First-principles data

Cs2H2FBr3 (Fmm2), on the lattice of Cs2H2FCl3 by evGW0@r²SCAN -> calculated E$_{gap}$ 7.0 eV
cubic Cd1 N1 Sc3 (Pm$\bar{3}$m, cubic) by r2SCAN (remark: without LO-TO splitting) -> highest phonon wavenumber at q = 0 (without LO–TO splitting) 435 cm-1
NbV3Se10 (P1) by LDA (remark: doubtful: it includes the strain energy of another functional's geometry) -> ΔE$_{mix}$ vs. C2/c Nb$_{2}$Se$_{5}$ and C2/c V$_{2}$Se$_{5}$ -5.994 meV per atom
orthorhombic Nb2 Sb1 Ti1 (Ama2, orthorhombic) by r2SCAN -> calculated E$_{gap}$ 0.0 eV
Ca2PdAu (Fm-3m), -0.5% biaxial strain in the (110) plane by MS2 -> volume per atom 23 Å3/atom
monoclinic Br3 Cl1 H3 I2 Na3 (Cm, monoclinic) by PBEsol -> volume per atom 29 Å3/atom
tetragonal zinc silicon nitride (I$\bar{4}$2d, tetragonal) by HISS -> calculated E$_{gap}$ 5.3 eV
AlB2N3 (P3m1), +2% biaxial strain in the (11-20) plane, other dimensions held by HSE06 -> calculated E$_{gap}$ 4.4 eV
Cd2Fe3Si (R-3m) by r2SCAN -> volume per atom 15 Å3/atom
trigonal ordered ZnS$_{0.5}$Te$_{0.5}$ (P3m1, trigonal) by Stillinger-Weber (force field) -> volume per atom 24 Å3/atom
rhombohedral H6 Pd1 Pt1 (R$\bar{3}$, rhombohedral), under biaxial strain of +1.6% in the (10$\bar{1}$0) plane by SevenNet-l3i5 (machine-learned potential) -> energy relative to the unstrained structure 0.630 meV per atom, average in-plane stress (tensile positive) 0.780 GPa
tetragonal In1 Rh1 Zr4 (P4/mmm, tetragonal) by r2SCAN -> volume per atom 21 Å3/atom
Ti4In (Immm) by SCAN+rVV10 -> volume per atom 18 Å3/atom
rhombohedral zinc germanium arsenide (R3m, rhombohedral) by HSE06 -> calculated E$_{gap}$ 0.0 eV; vs expt.: ZnGeAs2 (chalcopyrite, I-42d): band gap 1.15 eV (300 K)
Ba2Zn2SiSn (P-6m2) by PET-MAD-S 1.6 (machine-learned potential) -> K$_{0}$ 44 GPa
Hf3ZrN3 (R3m) by r2SCAN (remark: without LO-TO splitting) -> highest phonon wavenumber at q = 0 (without LO–TO splitting) 554 cm-1